Calculated properties

- Sb2OSe2 [C2/m]: r2SCAN+D4 (remark: doubtful: it includes the strain energy of another functional's geometry) E_f -0.69 eV/atom
- Cs2SnBrCl3I2 [Fmm2]: r²SCAN E_f -1.56 eV/atom
- barium aluminum niobate [P4/mmm]: DFT-LDA (remark: doubtful: it includes the strain energy of another functional's geometry) E_f -3.52 eV/atom
- Sc3In2GaN6 [P3m1]: GGA-PBEsol E_f -0.93 eV/atom
- Yb2ScInO [P4/mmm]: BEEF-vdW E_f -1.51 eV/atom
- TaZrN2 [Pmc2_1]: HSE (remark: doubtful: it includes the strain energy of another functional's geometry) E_f -1.09 eV/atom
- ordered Ga2Te0.5Se2.5 [P1]: r²SCAN E_f -0.64 eV/atom
- KLu2NbO6 [C2/m]: SevenNet-l3i5 (machine-learned potential) E_f -3.02 eV/atom
- AlAu2Cu9 [P-3m1]: r2SCAN+SOC E_f -0.08 eV/atom
- La4Sn3PbO4 [I4mm]: r²SCAN E_f -2.36 eV/atom
- SnHg3S4 [P-43m]: PET-MAD-S 1.6 (machine-learned potential) E_f -0.18 eV/atom
- Y4AgIn [P4/mmm]: GGA-PBEsol E_f -0.28 eV/atom
- CsAcSe2 [P63/mmc]: GGA-PBEsol E_f -1.79 eV/atom
- Ca2LaAlN [P4/mmm]: GGA-PBEsol E_f -0.66 eV/atom
- CaLa2TiO6 [R-3]: r2SCAN+rVV10 E_f -3.62 eV/atom
- Tl2SnHg2Te4 [C2/m]: optB88-vdW (remark: doubtful: it includes the strain energy of another functional's geometry) E_f -0.17 eV/atom
- ordered InAs0.5Sb0.5 [I-42d]: rSCAN (remark: doubtful: it includes the strain energy of another functional's geometry) E_f -0.30 eV/atom
- Ta5Rh [C2/m]: PET-OMat-S (machine-learned potential) E_f -0.21 eV/atom
- Na3Li2InO4 [C2]: GGA-PBEsol E_f -1.44 eV/atom
- Sc2In3Ga3N8 [P3m1]: r²SCAN E_f -0.69 eV/atom
- Cs4Sn4BrCl11 [Pm]: GGA-PBEsol E_f -1.49 eV/atom
- HfTi2Al4 [I4/mmm]: r2SCAN+rVV10 E_f -0.43 eV/atom
- NaAlS2 [R3m]: r²SCAN E_f -1.37 eV/atom
- CdYSn2 [P4/mmm]: PET-MAD-S 1.6 (machine-learned potential) E_f -0.48 eV/atom